Simulation summary

Q: What does HSE06 ΔSCF on r2SCAN+rVV10 geometries give for an O atom (in C3H8AlO2; bonded to H and Al) of the adsorbed product of the step O-AlMe(OiPr)* + H2O → O-Al(OH)(OiPr)* + CH4 (earlier: AlMe2(OiPr) monomer binds at O-H and loses Me as CH4) on hydroxylated α-cristobalite SiO2(101) (single silanols, 4.9 OH/nm²) (adsorbate coverage of 0.61 per nm²) (remark: its lab check passed, but had no case like this; the product may have lower forms)?
A: The core-level O 1s binding energy (from the vacuum level of the adsorbate-free surface, calibrated to one measured line) is 537.24 eV and the core-level O 1s binding-energy shift (relative to the substrate's own line) is -0.71 eV.

Q: What does PBEsol ΔSCF on r2SCAN+rVV10 geometries give for a surface O atom (bonded to H and Al, and to Si of the adsorbate; 0.1 Å below the adsorbate-free surface's top heavy atom) beside intact adsorbed Si2Cl6 on a-Al2O3 with OH coverage of 7.2 nm⁻² (adsorbate coverage of 0.90 per nm²) (remark: its lab check passed, but had no case like this; one small patch, and a learned potential made the glass; the surface is metastable, as it has a lower form; a bond of the surface opens)?
A: The core-level O 1s binding energy (from the vacuum level of the adsorbate-free surface, calibrated to one measured line) is 538.62 eV and the core-level O 1s binding-energy shift (relative to the substrate's own line) is 2.58 eV.

Task: estimate the r2SCAN ΔSCF result for the mean line of the regular O atoms 3 to 5.5 Å from the metal in the monoclinic HfO2(010) in a stack of monoclinic HfO2(010) between W(110) electrodes (remark: one small model of the interface; the oxide's binding energies are probably too high).
Answer: core-level O 1s binding energy (from the Fermi level, calibrated to one measured line) 530.94 eV

Task: estimate the PBEsol ΔSCF on r2SCAN+rVV10 geometries result for a surface O atom (bonded to Ga, Zn and In, and to Mg of the adsorbate; 1.7 Å below the adsorbate-free surface's top heavy atom) beside intact adsorbed MgCp2 on clean a-InGaZnO4 slab (adsorbate coverage of 0.86 per nm²) (remark: its lab check passed, but had no case like this; one small patch, and a learned potential made the glass; partly dissociated, with a bond stretched by over 18%; at best metastable, as a reacted form is lower).
Answer: core-level O 1s binding energy (from the vacuum level of the adsorbate-free surface, calibrated to one measured line) 536.24 eV and core-level O 1s binding-energy shift (relative to the substrate's own line) 0.15 eV

Task: estimate the r2SCAN ΔSCF on r2SCAN+rVV10 geometries result for a surface O atom (bonded to 3 Ru, and to Ti of the adsorbate; 0.1 Å above the adsorbate-free surface's top heavy atom) beside intact adsorbed Ti(NMe2)4 on O(2×2)/Ru(0001) surface with hcp-site O at 1/4 ML coverage (adsorbate coverage of 0.99 per nm²) (remark: its lab check passed, but had no case like this).
Answer: core-level O 1s binding energy (from the Fermi level, calibrated to one measured line) 530.86 eV

Task: estimate the HSE06 ΔSCF on r2SCAN+rVV10 geometries result for an O atom (in C2H4O2; bonded to H and C) of reacted acetic acid (inserted into a surface Si-Si bond) on F–Si(100)(2×1) with one Si–F bond per dimer atom (adsorbate coverage of 0.85 per nm²) (remark: other products may be lower).
Answer: core-level O 1s binding energy (from the vacuum level of the adsorbate-free surface, calibrated to one measured line) 539.19 eV

Q: What does PBEsol ΔSCF on r2SCAN+rVV10 geometries give for an O atom (in C6H17HfN2O; bonded to H and Hf, and to Hf of the surface) of the adsorbed product of the step O-Hf(NEtMe)3* + H2O → O-Hf(NEtMe)2(OH)* + HNEtMe (earlier: Hf(NEtMe)4 binds at O-H and loses NEtMe as HNEtMe) on hydroxylated (001) surface of monoclinic HfO2 with 7.6 bridging OH groups per nm² (adsorbate coverage of 0.95 per nm²) (remark: its lab check passed, but had no case like this; the product may have lower forms)?
A: The core-level O 1s binding energy (from the vacuum level of the adsorbate-free surface, calibrated to one measured line) is 536.90 eV and the core-level O 1s binding-energy shift (relative to the substrate's own line) is 1.50 eV.

Task: estimate the r2SCAN ΔSCF on r2SCAN+rVV10 geometries result for an O atom (in OH; bonded to H, and to Ir of the surface) of reacted EtCOOH (split into C3H5O (on Ir and O) and OH (on Ir)) on Ir(111) slab with a p(2×2) array of O adatoms in threefold fcc positions (¼ monolayer) (adsorbate coverage of 0.98 per nm²) (remark: its lab check passed, but had no case like this; other products may be lower).
Answer: core-level O 1s binding energy (from the Fermi level, calibrated to one measured line) 529.58 eV

Task: estimate the PBEsol ΔSCF on r2SCAN+rVV10 geometries result for an O atom (bonded to C) of intact adsorbed CO on pristine rhodium (111) substrate (adsorbate coverage of 1.01 per nm²).
Answer: core-level O 1s binding energy (from the Fermi level, calibrated to one measured line) 530.41 eV

Q: What does PBEsol ΔSCF on r2SCAN+rVV10 geometries give for a surface O atom (bonded to Si, and to Si of the adsorbate; accepting an H bond from N; level with the adsorbate-free surface's top heavy atom) beside the adsorbed product of the step O-H* + SiMe3(NMe2) → O-SiMe3* + HNMe2 on β-Si3N4(0001) surface with 6.0 OH and 6.0 NH groups per nm² (adsorbate coverage of 0.67 per nm²) (remark: its lab check passed, but had no case like this; the surface is metastable, as it has a lower form; the product may have lower forms)?
A: The core-level O 1s binding energy (from the vacuum level of the adsorbate-free surface, calibrated to one measured line) is 537.31 eV.

Task: estimate the r2SCAN ΔSCF on r2SCAN+rVV10 geometries result for a surface O atom (bonded to 3 Mo, and to Si of the adsorbate; 0.3 Å above the adsorbate-free surface's top heavy atom) beside reacted SiMe3(OMe) (split into C3H9Si (on O) and CH3O (on Mo)) on p(2×1)-O/Mo(110) (0.5 ML, threefold hollow) (adsorbate coverage of 0.89 per nm²) (remark: its lab check passed, but had no case like this; other products may be lower).
Answer: core-level O 1s binding energy (from the Fermi level, calibrated to one measured line) 531.44 eV

Task: estimate the HSE06 ΔSCF on r2SCAN+rVV10 geometries result for a surface O atom (bonded to H and Zn, and to Al of the adsorbate; 0.7 Å above the adsorbate-free surface's top heavy atom) beside the adsorbed product of the step O-H* + AlCl3 → O-AlCl2* + HCl on hydroxylated wurtzite ZnO(0001), with 5.6 bridging OH per nm² (coverage 0.92 per nm²) (remark: its lab check passed, but had no case like this; the slab has an unscreened polarization field; the slab's own field lowers the top's lines by roughly 0.2 eV against the substrate's; the product may have lower forms).
Answer: core-level O 1s binding energy (from the vacuum level of the adsorbate-free surface, calibrated to one measured line) 535.73 eV and core-level O 1s binding-energy shift (relative to the substrate's own line) 2.62 eV